First-principles data

Task: estimate the LAK on r2SCAN geometries result for a Ga atom (bonded to 4 O; 3.72 Å from the defect) at an O vacancy with one H 2.7 Å away (charge -1; as H on metal; the missing O was bonded to 1 Ga and 2 Zn; the metals nearest to the vacant site are Ga at 1.4 Å, Zn at 1.8 Å, Ga at 2.9 Å, Zn at 3.4 Å and Ga at 3.7 Å) in amorphous InGaZnO$_{4}$ with a low mass density of 5.53 g cm⁻³ (remark: such values missed their lab check; a learned potential made the glass; metals trap two of the electrons, and in HSE06 such forms are almost never as stable as charge +1).
Answer: gallium-71 quadrupolar coupling C_Q -13.8 MHz

Task: estimate the DFT (r2SCAN) result for a Ga atom (with a share of the trapped electrons; neighbours O at 1.90, 1.94 and 1.96 Å; nearest metal Ga at 2.45 Å; 2.54 Å from the defect) at interstitial H (charge -1; as a hydroxyl; nearest metals Ga at 2.4 Å, Ga at 2.5 Å, Ga at 2.7 Å, Ga at 2.9 Å and Ga at 3.2 Å) in amorphous-phase Ga$_{2}$O$_{3}$ (remark: such values missed their lab check; a learned potential made the glass; metals trap two of the electrons; includes a lasting rearrangement of the glass).
Answer: gallium-71 quadrupolar coupling C_Q -23.5 MHz and asymmetry η$_{Q}$ of the quadrupole coupling tensor 0.84